First-principles data

Within r2SCAN+rVV10, the reaction O-H* + TiCl4 → O-TiCl3* + HCl (first ligand exchange) on hydroxylated wurtzite ZnO(10-10), with 3.0 terminal OH, 3.0 bridging OH and 3.0 H2O per nm² (1.34 nm² simulation cell) (remark: other bonds change too) is found to have a TS distance between the H and Cl atoms that become bonded of 1.39 Å, a TS distance between the Ti and O atoms that become bonded of 1.80 Å, a transition-state interatomic distance of the O–H bond broken in the reaction of 1.47 Å, a transition-state interatomic distance of the Ti–Cl bond broken in the reaction of 2.90 Å and a lower bound on the TS imaginary frequency of 216 1/cm.
The reaction O-H* + PCl3 → O-PCl2* + HCl on a-HfO2 (6.7 OH/nm²) (1.19 nm² periodic slab model) was studied in r2SCAN+rVV10 (remark: one patch of a glass that a learned potential made; other bonds change too), where its H–Cl separation at the saddle point for the bond that forms equals 3.11 Å, its P–O separation at the saddle point for the bond that forms equals 1.81 Å, its O–H separation at the saddle point for the bond that breaks equals 0.97 Å, its P–Cl separation at the saddle point for the bond that breaks equals 2.30 Å and its lower bound on the imaginary frequency of the transition state equals 52 1/cm.
The reaction H* + Cl* → HCl(g) (recombinative desorption) at the two atoms of one dimer (Ge-H and Sn-Cl) on Ge(001)-(2×1):H surface, apart from the reacting sites (2.56 nm² simulation cell) was studied in r2SCAN+rVV10, where its TS distance between the H and Cl atoms that become bonded equals 1.45 Å, its transition-state interatomic distance of the Ge–H bond broken in the reaction equals 2.03 Å, its transition-state interatomic distance of the Sn–Cl bond broken in the reaction equals 2.80 Å and its lower bound on the TS imaginary frequency equals 179 1/cm.
Within r2SCAN+rVV10, the reaction H(g) + Cl* → HCl(g) (abstraction by a radical) at a surface Si atom on 4H-SiC(11-20) with H on all other sites (H bonded to a neighbouring C, A = 1.07 nm² per cell) is found to have a TS distance between the H and Cl atoms that become bonded of 1.53 Å, a transition-state interatomic distance of the Si–Cl bond broken in the reaction of 2.39 Å and a lower bound on the TS imaginary frequency of 340 1/cm.
The reaction MoOCl4* + H2 → MoHOCl3* + HCl on amorphous Al2O3 with 7.2 OH per nm², carrying the product of MoCl5 → MoCl4* + Cl* (with one of the surface's O pulled off it and onto the Mo in the product's settled form, so that the unit has no bond to the surface) (1.11 nm² cell) was studied in r2SCAN+rVV10 (remark: one patch of a glass that a learned potential made; the precursor's own reaction is doubtful; the slab has a lower form), where its H–Cl separation at the saddle point for the bond that forms equals 1.91 Å, its Mo–H separation at the saddle point for the bond that forms equals 1.97 Å, its transition-state distance of the cleaved H-H bond equals 0.82 Å, its Mo–Cl separation at the saddle point for the bond that breaks equals 3.43 Å, its lower bound on the imaginary frequency of the transition state equals 72 1/cm and its ΔE_ZPE of the transition state with respect to the isolated reactants equals 0.12 eV.
The reaction O-H* + (O)2MoCl3* → (O)3MoCl2* + HCl (later ligand exchange; following O-H* + MoCl5 → O-MoCl4* + HCl and then O-H* + O-MoCl4* → (O)2MoCl3* + HCl; the grafted Mo is bonded to two O of the surface) on a-SiO2 with 4.1 OH/nm² (1.45 nm² simulation cell) was studied in r2SCAN+rVV10 (remark: one patch of a glass that a learned potential made), where its TS distance between the H and Cl atoms that become bonded equals 1.46 Å, its TS distance between the Mo and O atoms that become bonded equals 2.11 Å, its transition-state interatomic distance of the O–H bond broken in the reaction equals 1.35 Å, its transition-state interatomic distance of the Mo–Cl bond broken in the reaction equals 2.64 Å and its lower bound on the TS imaginary frequency equals 183 1/cm.
Within r2SCAN+rVV10, the reaction N-H* + MoCl5 → N-MoCl4* + HCl on NH-terminated TiN(111) (a full NH monolayer on the sites of the next N layer) (0.93 nm² periodic slab model) is found to have a H–Cl separation at the saddle point for the bond that forms of 1.31 Å, a Mo–N separation at the saddle point for the bond that forms of 2.98 Å, a N–H separation at the saddle point for the bond that breaks of 2.76 Å, a Mo–Cl separation at the saddle point for the bond that breaks of 2.63 Å, a lower bound on the imaginary frequency of the transition state of 18 1/cm and a ΔE_ZPE of the transition state with respect to the isolated reactants of -0.09 eV.
Within r2SCAN+rVV10, the reaction O-H* + Si2Cl6 → O-Si(SiCl3)Cl2* + HCl (first ligand exchange; SiCl3 = trichlorosilyl) on amorphous InGaZnO4 with 6.9 OH per nm² (1.16 nm² cell) (remark: one patch of a glass that a learned potential made) is found to have a TS distance between the H and Cl atoms that become bonded of 1.85 Å, a TS distance between the Si and O atoms that become bonded of 1.69 Å, a transition-state interatomic distance of the O–H bond broken in the reaction of 1.03 Å, a transition-state interatomic distance of the Si–Cl bond broken in the reaction of 2.81 Å and a lower bound on the TS imaginary frequency of 94 1/cm.
Within r2SCAN+rVV10, the reaction N-Si(SiCl3)Cl2* + H → N-Si(SiCl3)Cl* + HCl (ligand's removal by a hydrogen atom; following N-H* + Si2Cl6 → N-Si(SiCl3)Cl2* + HCl; the grafted Si is bonded to one NH of the surface; SiCl3 = trichlorosilyl) on β-phase Si3N4(0001) with surface group densities of 6.0 nm⁻² (NH2) and 6.0 nm⁻² (NH) (1.50 nm² simulation cell) is found to have a TS distance between the H and Cl atoms that become bonded of 1.51 Å, a transition-state interatomic distance of the Si–Cl bond broken in the reaction of 2.37 Å and a lower bound on the TS imaginary frequency of 343 1/cm.
Within r2SCAN+rVV10, the reaction S-H* + HfCl4 → S-HfCl3* + HCl (first ligand exchange) on zinc-blende ZnS(110), with one H2S for each top Zn, a third of them split into SH and H (1.22 nm² simulation cell) is found to have a TS distance between the H and Cl atoms that become bonded of 1.32 Å, a TS distance between the Hf and S atoms that become bonded of 2.66 Å, a transition-state interatomic distance of the S–H bond broken in the reaction of 2.22 Å, a transition-state interatomic distance of the Hf–Cl bond broken in the reaction of 2.90 Å and a lower bound on the TS imaginary frequency of 44 1/cm.
The reaction MoOCl4* + H2 → MoHOCl3* + HCl on amorphous Ta2O5 with 4.7 OH per nm², carrying the product of MoCl5 → MoCl4* + Cl* (with one of the surface's O pulled off it and onto the Mo in the product's settled form) (1.27 nm² cell) was studied in r2SCAN+rVV10 (remark: one patch of a glass that a learned potential made; the precursor's own reaction is doubtful; the reference surface relaxed to a lower form; the slab has a lower form), where its H–Cl separation at the saddle point for the bond that forms equals 1.58 Å, its Mo–H separation at the saddle point for the bond that forms equals 1.84 Å, its transition-state distance of the cleaved H-H bond equals 0.97 Å, its Mo–Cl separation at the saddle point for the bond that breaks equals 3.08 Å, its lower bound on the imaginary frequency of the transition state equals 179 1/cm and its ΔE_ZPE of the transition state with respect to the isolated reactants equals 0.09 eV.